Computed values

LuPrSe₃ (#63) by HSEsol → E_f -2.1 eV atom⁻¹